DFT-r2SCAN predicts that PrMgGe [I4/mmm] (remark: 4f moments left out) has a magnetic moment of 0.00 μB/atom.
DFT-r2SCAN gives Cu17Y2(02-21) surface [R-3m] a surface energy of 1.61 J/m2.
DFT-r2SCAN gives an interstitial O atom (O_i) in Al2MgSc [P4/mmm] a binding energy of one added O atom of 3.82 eV, a volume that one added O atom takes up of 5.0 Å³ and a change of the cell's net moment with one O atom added of 0.00 μB.
DFT-HSE06 predicts that Tl8TeS7O24F8 [Cm] has a calculated band gap of 4.16 eV.
DFT-r2SCAN predicts that La2ZrO5 [C2/c] (no spin) has a formation energy of -3.72 eV/atom.
DFT-r2SCAN predicts that TiSc2N3 [C2/m] has a shear modulus of 185 GPa and a Young's modulus of 442 GPa.
DFT-r2SCAN gives a neutral Se monovacancy (VSe) in Sc6AsSe5 [C2/m] (Se-rich) a formation energy of 4.18 eV.
DFT-HSE06 gives TiGeO4 [Cmcm] a calculated band gap of 3.11 eV.